## titanium disilicide (TiSi₂) (space group Fddd, no. 70), Fᵢ, a shortest, b intermediate, c longest
PBEsol results
remark: not checked against measurements; a host atom left its site as it relaxed
relative formation energy of F (most stable site = 0) under extreme Ti-rich conditions, at which a native defect forms at no energy cost: 1.19 eV
relative formation energy of F (most stable site = 0) under extreme Si-rich conditions, at which a native defect forms at no energy cost: 1.23 eV
defect formation energy relative to the lowest-energy F site, with chemical potentials halfway between their extremes: 0.31 eV

## monoclinic diarsenic tritelluride, Znᵢ
HSE06 results
remark: a lower state may be missing; this method missed its lab check
most positive thermodynamically stable charge state: 2 e
lowest value of q among the stable charge states: 0.00 e